First-principles data

* C12H10O2 [#2]: r²SCAN with spin–orbit coupling valence spin splitting 0.00 meV, valence spin splitting coefficient α 0.00 eV Å, conduction spin splitting 0.00 meV, conduction spin splitting coefficient α 0.00 eV Å
* KCuPdO2 [Imma]: r²SCAN with spin–orbit coupling valence spin splitting 0.00 meV, valence spin splitting coefficient α 0.00 eV Å, conduction spin splitting 0.00 meV, conduction spin splitting coefficient α 0.00 eV Å
* C7H4N2O2S2 [#14]: r²SCAN with spin–orbit coupling valence spin splitting 0.00 meV, valence spin splitting coefficient α 0.00 eV Å, conduction spin splitting 0.00 meV, conduction spin splitting coefficient α 0.00 eV Å
* C9H10N4S2 [#2]: r²SCAN with spin–orbit coupling valence spin splitting 0.00 meV, valence spin splitting coefficient α 0.00 eV Å, conduction spin splitting 0.00 meV, conduction spin splitting coefficient α 0.00 eV Å
* Na3CuTi2S6 [#12]: r²SCAN with spin–orbit coupling valence spin splitting 0.00 meV, valence spin splitting coefficient α 0.00 eV Å, conduction spin splitting 0.00 meV, conduction spin splitting coefficient α 0.00 eV Å
* GeSb [#12]: r²SCAN with spin–orbit coupling valence spin splitting 0.00 meV, valence spin splitting coefficient α 0.00 eV Å, conduction spin splitting 0.00 meV, conduction spin splitting coefficient α 0.00 eV Å
* RbKTl2Te2 [#164]: r²SCAN with spin–orbit coupling valence spin splitting 0.00 meV, valence spin splitting coefficient α 0.00 eV Å, conduction spin splitting 0.00 meV, conduction spin splitting coefficient α 0.00 eV Å
* C21H14F2O2 [P-1]: r²SCAN with spin–orbit coupling valence spin splitting 0.00 meV, valence spin splitting coefficient α 0.00 eV Å, conduction spin splitting 0.00 meV, conduction spin splitting coefficient α 0.00 eV Å